r²SCAN ΔSCF on r²SCAN+rVV10 geometries run on bare amorphous Al2O3, surface Al atom (bonded to 5 O; 2.4 Å below the adsorbate-free surface's top heavy atom) beside intact adsorbed ZnEt2, coverage 0.90 per nm² (remark: its lab check passed, but had no case like this; one small patch, and a learned potential made the glass; at best metastable, as a reacted form is lower; a bond of the surface opens) finished: Al 2p3/2 core-level shift with respect to the substrate line = 0.50 eV, initial-state component of the Al 2p3/2 binding energy shift with respect to the substrate line = 0.47 eV, final-state relaxation term in BE(Al 2p3/2) − BE(substrate Al 2p3/2) = 0.03 eV